crystal; space group; case; method; fluorine–indium distance for the 4 closest indium neighbors [Å]; longitudinal force constant Φ_L(F–In) for the 4 In atoms nearest to F [eV/Å²]; fluorine–arsenic distance for the 6 closest arsenic neighbors [Å]; longitudinal force constant Φ_L(F–As) for the 6 As atoms nearest to F [eV/Å²]
zincblende InAs; F-43m; F_i center, charge state -1; HSE06 hybrid DFT; 2.46; -0.2; 3.13; 1.2